Computed values

Crystal & System & Method & Result \\
\hline
gaseous SeBr4 & name: selenium tetrabromide & ωB97M-V//ωB97X-D3(BJ) & Br 4p weight in the excess-electron MO of the relaxed anion 60 %; Se 4p weight in the excess-electron MO of the relaxed anion 33 %; Se 4s weight in the excess-electron MO of the relaxed anion 5 %; RMS radius of the excess-electron orbital in the relaxed anion 2.4 angstrom \\
gaseous SiF2Br2 & name: dibromodifluorosilane & ωB97M-V//ωB97X-D3(BJ) & Br 4p weight in the excess-electron MO of the relaxed anion 41 %; Si 3s weight in the excess-electron MO of the relaxed anion 30 %; Si 3p weight in the excess-electron MO of the relaxed anion 18 %; F 2p weight in the excess-electron MO of the relaxed anion 4 %; share of the attached electron's orbital in the relaxed anion not accounted for by the isolated atoms' occupied shells 5 %; RMS radius of the excess-electron orbital in the relaxed anion 2.3 angstrom \\